Simulation summary

With r²SCAN, we obtain for the (10$\bar{2}$) surface plane of V$_{2}$ZnSrO$_{7}$ in P2$_{1}$/c, no. 14 (O-terminated, with O and O beneath, from the bulk band edges) a CBM depth below vacuum of 4.52 eV.
With r2SCAN+rVV10 with HSE06 band edges, we obtain for Nd at the Cd position in ZnCdSe$_{2}$ in R3m, no. 160 (defect formation energy minimized over growth conditions) an energy of formation for net charge +1 with the electron chemical potential at the VBM of 0.23 eV and an energy of formation for net charge 0 with the electron chemical potential at the VBM of 1.94 eV.
With r²SCAN, we obtain for the (110) surface plane of Al$_{2}$Ag$_{2}$TeS$_{3}$ in C2, no. 5 (Ag-terminated, with S beneath, from the bulk band edges) a CBM depth below vacuum of 3.96 eV.
Calculations on K at the Ba position in barium chloroplatinate in C2/c, no. 15 with r2SCAN+rVV10 with HSE06 band edges (remark: further charges may be stable) yield an unpaired electron count at charge 0 of 1 and an unpaired electron count at charge -1 of 0.00.
Calculations on the (10$\bar{1}$0) surface plane of hexagonal gadolinium indate (O-terminated, with GdInO, O and GdInO$_{3}$ beneath) with r²SCAN yield a γ$_{surf}$ of 1.19 J/m2.
With r2SCAN+rVV10 with HSE06 band edges, we obtain for a Te-on-Ga antisite defect in Ga$_{2}$TeSe$_{2}$ in I4$_{1}$md, no. 109 (defect formation energy minimized over growth conditions) (remark: further charges may be stable; From another starting structure this defect rearranged the whole cell, so a lower form exists, its energies are upper limits, and its levels may be wrong) an energy of formation for net charge +3 with the electron chemical potential at the VBM of 1.41 eV, an energy of formation for net charge +2 with the electron chemical potential at the VBM of 1.26 eV, an energy of formation for net charge +1 with the electron chemical potential at the VBM of 1.14 eV, an energy of formation for net charge 0 with the electron chemical potential at the VBM of 1.71 eV, an energy of formation for net charge -1 with the electron chemical potential at the VBM of 2.85 eV and an energy of formation for net charge -2 with the electron chemical potential at the VBM of 4.72 eV.
With r2SCAN with HSE06 band edges, we obtain for Cd on Cu's site in Cu2O in Pn-3m a ZPL (h⁺ capture at q = 0) of 1.28 eV, a d$_{FC}$ (hole capture, initial charge state 0) of 0.15 eV, a mean energy of the phonons coupled to hole capture by a centre of charge 0 of 32 meV, a classical barrier for nonradiative hole capture in charge state 0 of 2.11 eV, a peak photon energy emitted if hole capture by the 0 charge state is radiative of 1.13 eV and an emission FWHM at room temperature for hole capture in charge state 0 of 0.22 eV.
With r2SCAN with HSE06 band edges, we obtain for Sr$_{2}$TiO$_{9}$P$_{2}$ in Cc, no. 9 (remark: only lower bounds) a p-type pinning energy E$_{pin}$(p) − E$_{VBM}$ of 1.77 eV and a depth of the n-type pinning level below E$_{C}$ of -0.11 eV.
Calculations on the (111) surface plane of C15 Rh$_{2}$Yb (terminated by a half layer of Rh, with Yb beneath) with r²SCAN yield a magnetic moment within the atomic spheres of the uppermost Yb atoms of 0.31 μB.
With r2SCAN with HSE06 band edges, we obtain for a Zn-site vacancy in β-zinc diphosphide (crystallographic site 4e at (0.08, 0.25, 0.39), synthesis conditions most favoring the defect) (remark: further charges may be stable) a formation energy with the Fermi level at midgap of 1.49 eV.
Calculations on NiAs-type scandium monotelluride with r2SCAN+rVV10 yield a volume per atom of 25.3 Å^3/atom.
Calculations on NbHf$_{2}$Se$_{6}$ in C2/m, no. 12 with r2SCAN+rVV10 yield an E$_{form}$ of -1.31 eV/atom.
Calculations on Be at the Si position in α-trisilicon tetranitride (6c lattice site at (0.09, 0.83, 0.29) in reduced coordinates) with DD-RSH-CAM (remark: further charges may be stable) yield an emission FWHM at room temperature for electron capture in charge state -1 of 0.75 eV.
With r²SCAN, we obtain for the (01$\bar{1}$8) surface plane of TaHf$_{3}$C$_{4}$ in R$\bar{3}$m, no. 166 (TaHf3C4-terminated, with TaHf3C4 beneath) a shift of the outer C atoms toward the vacuum, relative to the slab midplane of 0.00 Å, a shift of the outer Hf atoms toward the vacuum, relative to the slab midplane of -0.07 Å and a shift of the outer Ta atoms toward the vacuum, relative to the slab midplane of -0.22 Å.
Calculations on the (111) surface plane of cubic Laves phase Ru$_{2}$La (terminated by a half layer of Ru, with La beneath) with r²SCAN yield a magnetic moment within the atomic spheres of the uppermost Ru atoms of 0.37 μB.
Calculations on a chemically disordered alloy of (Bi$_{x}$Fe$_{1-x}$)$_{2}$S$_{3}$ (x = 0.875) in P1, no. 1 with HSE06 (remark: The cell didn't keep the structure that is given, since its atoms moved up to 1.2 Å from their sites, so its values are those of a distorted form) yield a theoretical E$_{g}$ of 1.62 eV.
With DD-RSH-CAM, we obtain for a Cd-on-Te antisite defect in Cd$_{3}$MgTe$_{4}$ in I$\bar{4}$2m, no. 121 (remark: further charges may be stable) an E(2+/0) - E$_{VBM}$ of 1.47 eV, an E$_{CBM}$ - E(2+/0) of 1.01 eV, an E(0/1−) - E$_{VBM}$ of 2.28 eV, an E$_{CBM}$ - E(0/1−) of 0.20 eV, an E(1−/2−) - E$_{VBM}$ of 2.41 eV and an E$_{CBM}$ - E(1−/2−) of 0.07 eV.
Calculations on a neutral Sb-site vacancy in BiSc$_{4}$Sb$_{3}$ in I4/mmm, no. 139 (Wyckoff position 4d at (0, 0.5, 0.25), in the Sb-rich limit) with r2SCAN+rVV10 yield an unrelaxed formation energy E$_{f}$ of 3.51 eV and a change in total magnetic moment of 0.0 μB.
Calculations on Se on N's site in Li8N2Se in I41md (in the growth that favours it most) with r2SCAN with HSE06 band edges yield a formation energy with the Fermi level at midgap of 1.22 eV.
With r²SCAN, we obtain for the (100) surface of MgZr3N in Pm-3m (ending in MgZr over Zr2N) a workfunction of 2.90 eV.
Calculations on interstitial H in α-SnSe in Pnma (in the growth that favours it most) with r2SCAN+rVV10 with HSE06 band edges yield an energy of formation for net charge +1 with the electron chemical potential at the VBM of 1.03 eV and an energy of formation for net charge -1 with the electron chemical potential at the VBM of 2.88 eV.
With r2SCAN+U, we obtain for the (001) surface of W2O2(PO4)(P2O7) in P-1 (ending in O over O and WO2) a γ$_{surf}$ of 0.65 J/m2.
With r2SCAN+rVV10, we obtain for the (010) surface plane of La$_{6}$PS$_{5}$ in C2/m, no. 12 (La$_{2}$S$_{2}$-terminated, with La$_{2}$PS beneath) a shift of the outer La atoms toward the vacuum, relative to the slab midplane of -0.17 Å and a shift of the outer S atoms toward the vacuum, relative to the slab midplane of 0.00 Å.
Calculations on the (010) surface of CaSn2O5 in P-1 (ending in O over O and Ca, from the bulk band edges) with HSE06 yield a valence band maximum below the vacuum level of 7.49 eV.
With r2SCAN with HSE06 band edges, we obtain for Li at the Zn position in wurtz-stannite CZSiS (defect formation energy minimized over growth conditions) an energy of formation for net charge 0 with the electron chemical potential at the VBM of 0.73 eV and an energy of formation for net charge -1 with the electron chemical potential at the VBM of 0.90 eV.
With r²SCAN, we obtain for the complex formed by the vacancy and an interstitial O atom in elemental silicon-I an E(1+/0) - E$_{VBM}$ of -0.10 eV and an E(0/1−) - E$_{VBM}$ of 0.62 eV.
Calculations on the (105) surface plane of Ga$_{2}$InAg$_{3}$Se$_{6}$ in I$\bar{4}$, no. 82 (AgSe-terminated, with Ag beneath, from the bulk band edges) with HSE06 yield a valence band maximum below the vacuum level of 5.92 eV.
Calculations on the (01$\bar{1}$2) surface plane of Ir$_{2}$NiF$_{9}$ in P321, no. 150 (terminated by a half layer of NiF, with F beneath) with r²SCAN yield a magnetic moment within the atomic spheres of the uppermost Ni atoms of 1.65 μB.
Calculations on a Cu-on-Ga antisite defect in AlGaCu$_{2}$Se$_{4}$ in I$\bar{4}$2m, no. 121 (defect formation energy minimized over growth conditions) with r2SCAN with HSE06 band edges (remark: further charges may be stable) yield a formation energy with the Fermi level at midgap of 0.10 eV.
Calculations on manganese dibromide in P$\bar{3}$m1, no. 164 with r2SCAN+U+rVV10 yield a net magnetic moment of the monolayer of 5 μB per formula unit, a layer thickness z$_{max}$ − z$_{min}$ from atomic coordinates of 3.04 Å, a layer strain upon isolation from the bulk of 0.0 %, an interlayer distance in the bulk crystal of 6.24 Å and a shortest interlayer contact distance d$_{min}$ of 3.91 Å.
Calculations on TaPdNiTe$_{3}$ in P2$_{1}$/m, no. 11 with r2SCAN+rVV10 yield an interlayer distance in the bulk crystal of 6.96 Å and a shortest interlayer contact distance d$_{min}$ of 3.90 Å.
Calculations on the (001) surface of BaCaFeF7 in P2/c (ending in 3 F over Ba, from the bulk band edges) with r2SCAN+U yield a CBM depth below vacuum of 3.46 eV.